{"compound": "Ga2MoB", "space_group": "Cmcm", "method": "r2SCAN", "density [g/cm³]": 6.93, "cohesive energy [eV/atom]": 4.60, "states at Fermi level [per eV per atom]": 0.283}
{"compound": "Cu2Al2O5", "space_group": "P2/m", "method": "r2SCAN", "calculated least direct gap [eV]": 0.61}
{"compound": "Fe3Co3Rh2", "space_group": "R-3m", "method": "r2SCAN", "volume [Å³ per atom]": 12.4}
{"compound": "MnRu2O6", "space_group": "P42/mnm", "method": "r2SCAN", "shear modulus [GPa]": 116, "Young's modulus [GPa]": 302}
{"compound": "WZn2O5", "space_group": "P212121", "system": "spin polarisation off", "method": "r2SCAN", "formation energy [eV per atom]": -1.97}
{"compound": "(12-32) cesium cyanide surface", "space_group": "R3m", "method": "r2SCAN", "surface energy [J/m²]": 0.16}
{"compound": "NiCo3Y6", "space_group": "Cm", "method": "r2SCAN", "density [g/cm³]": 5.55, "energy above competing phases [meV/atom]": 57, "cohesive energy [eV/atom]": 4.45, "states at Fermi level [per eV per atom]": 0.60}
{"compound": "TlGeSe3", "space_group": "Aea2", "method": "r2SCAN", "volume [Å³ per atom]": 31.3}
{"compound": "osmium sesquisilicide", "space_group": "P-4c2", "method": "r2SCAN", "formation energy [eV per atom]": -0.41, "measured": "Os2Si3 (Pbcn): formation enthalpy -49.5 kcal/mol (298 K)"}
{"compound": "CrHf3N3", "space_group": "P4/mmm", "method": "r2SCAN", "density [g/cm³]": 12.45, "energy above competing phases [meV/atom]": 29, "cohesive energy [eV/atom]": 6.89, "states at Fermi level [per eV per atom]": 0.23}
{"compound": "Sr2ScO3", "space_group": "Immm", "method": "r2SCAN", "formation energy [eV per atom]": -3.04}
{"compound": "Al4As2Se3", "space_group": "Cm", "method": "r2SCAN+rVV10", "magnetic moment [μB per atom]": 0.00}
{"compound": "Zn4Cd4CuNi3", "space_group": "Amm2", "method": "r2SCAN+rVV10", "shear modulus [GPa]": 47, "Young's modulus [GPa]": 124}
{"compound": "AlMn3Nb3Si2", "space_group": "P-62m", "method": "r2SCAN", "shear modulus [GPa]": 89, "Young's modulus [GPa]": 223}
{"compound": "Nb4Gd3O3", "space_group": "Pm", "method": "r2SCAN", "density [g/cm³]": 8.25, "energy above competing phases [meV/atom]": 93, "cohesive energy [eV/atom]": 6.40, "states at Fermi level [per eV per atom]": 0.58}
{"compound": "(11-21) Fe3YSi2 surface", "space_group": "P6/mmm", "method": "r2SCAN", "work function [eV]": 3.75}
{"compound": "VFe2O5", "space_group": "Cc", "method": "HSE06", "calculated band gap [eV]": 2.60}
{"compound": "VSc2Te4", "space_group": "Cm", "method": "r2SCAN+rVV10", "magnetic moment [μB per atom]": 0.00}
{"compound": "Ti3N", "space_group": "P42/mnm", "method": "r2SCAN", "volume [Å³ per atom]": 13.9}
{"compound": "OsTlO3", "space_group": "R-3", "method": "r2SCAN+rVV10", "density [g/cm³]": 9.04, "energy above competing phases [meV/atom]": 50, "cohesive energy [eV/atom]": 4.94}
{"compound": "IrLa2O4", "space_group": "C2/m", "method": "r2SCAN", "density [g/cm³]": 8.30, "energy above competing phases [meV/atom]": 452, "cohesive energy [eV/atom]": 6.18, "states at Fermi level [per eV per atom]": 0.04}
{"compound": "2H-BaMnO3", "space_group": "P63/mmc", "system": "(10-10) surface", "method": "r2SCAN", "surface energy [J/m²]": 0.66}
{"compound": "magnesium metasilicate", "space_group": "P63/mmc", "method": "r2SCAN", "shear modulus [GPa]": 95, "Young's modulus [GPa]": 246, "measured": "MgSiO3 (enstatite, orthorhombic pyroxene): shear modulus 75.7 GPa (298 K, isotropic average); MgSiO3 (phase not stated): Young's modulus 90 GPa (ceramic)"}
{"compound": "ZrLu2O5", "space_group": "P-1", "method": "r2SCAN", "formation energy [eV per atom]": -3.81}
{"compound": "IrCu2Sr2O5", "space_group": "C2/c", "method": "r2SCAN", "volume [Å³ per atom]": 12.9}
{"compound": "ScCo2Pt", "space_group": "I4/mmm", "method": "r2SCAN", "magnetic moment [μB per atom]": 0.85}
{"compound": "(30-1) Be4LiP3 surface", "space_group": "Cm", "method": "r2SCAN", "surface energy [J/m²]": 0.56}
{"compound": "manganese silicon nitride", "space_group": "Pna21", "method": "r2SCAN", "density [g/cm³]": 4.31, "energy above competing phases [meV/atom]": 7, "cohesive energy [eV/atom]": 5.41, "measured": "density 4.22 g/cm³ (β-NaFeO2 type, directly measured, not X-ray)"}
{"compound": "carbon dioxide", "space_group": "P21", "method": "optB86b-vdW", "density [g/cm³]": 2.20, "energy above competing phases [meV/atom]": 245, "measured": "CO2 (solid, Pa-3): density 1.56 g/cm³ (solid)"}
{"compound": "Au2Si3Bi", "space_group": "P1", "method": "r2SCAN", "density [g/cm³]": 8.68, "energy above competing phases [meV/atom]": 59, "cohesive energy [eV/atom]": 3.80, "states at Fermi level [per eV per atom]": 0.18}
{"compound": "NiLiH3", "space_group": "Pm-3m", "method": "r2SCAN", "magnetic moment [μB per atom]": 0.00}
{"compound": "PdFeBaAs2", "space_group": "P3m1", "method": "r2SCAN", "bulk modulus [GPa]": 68}